Simulation summary

## ε-dititanium nitride
r2SCAN+rVV10, for the best-conducting or the mean polarisation results
energy of the lowest plasmon for the best-conducting or the mean polarisation: 9.38 eV

## YSb2Te (space group Cmcm)
r2SCAN, for the best-conducting or the mean polarisation results
energy of the lowest plasmon for the best-conducting or the mean polarisation: 16.18 eV

## SrGa₄ (space group I4/mmm)
r2SCAN, for the best-conducting or the mean polarisation results
energy of the lowest plasmon for the best-conducting or the mean polarisation: 13.23 eV

## ReOBr₂ (space group C2/m)
r2SCAN, for the best-conducting or the mean polarisation results
energy of the lowest plasmon for the best-conducting or the mean polarisation: 4.39 eV

## CaAl₂B₆ (space group Pbam)
r2SCAN, for the best-conducting or the mean polarisation results
remark: above a zero of ε1 at 2.24 eV that is too damped to count
energy of the lowest plasmon for the best-conducting or the mean polarisation: 19.54 eV

## PdPb₂ (space group Fm-3m), wavelength: 633, thickness: 10
PBEsol, for the best-conducting or the mean polarisation results
remark: above a zero of ε1 at 3.82 eV that is too damped to count
energy of the lowest plasmon for the best-conducting or the mean polarisation: 11.87 eV

## BaBeSn₃ (space group Pm-3m)
r2SCAN, for the best-conducting or the mean polarisation results
energy of the lowest plasmon for the best-conducting or the mean polarisation: 12.15 eV

## LuPd₂Cd (space group Fm-3m)
r2SCAN, for the best-conducting or the mean polarisation results
energy of the lowest plasmon for the best-conducting or the mean polarisation: 6.14 eV

## SrCaInN (space group Cmcm), wavelength: 1064, thickness: 10
PBEsol, for the best-conducting or the mean polarisation results
remark: above a zero of ε1 at 0.28 eV that is too damped to count
energy of the lowest plasmon for the best-conducting or the mean polarisation: 10.58 eV

## Ca₂GaN (space group Cmcm)
r2SCAN+rVV10, for the best-conducting or the mean polarisation results
remark: above a zero of ε1 at 0.41 eV that is too damped to count
energy of the lowest plasmon for the best-conducting or the mean polarisation: 11.34 eV

## LiIrB (space group Fddd)
r2SCAN, for the best-conducting or the mean polarisation results
remark: above a zero of ε1 at 0.70 eV that is too damped to count
energy of the lowest plasmon for the best-conducting or the mean polarisation: 23.35 eV

## CaPtZn₂Ge (space group I4mm)
r2SCAN, for the best-conducting or the mean polarisation results
energy of the lowest plasmon for the best-conducting or the mean polarisation: 13.92 eV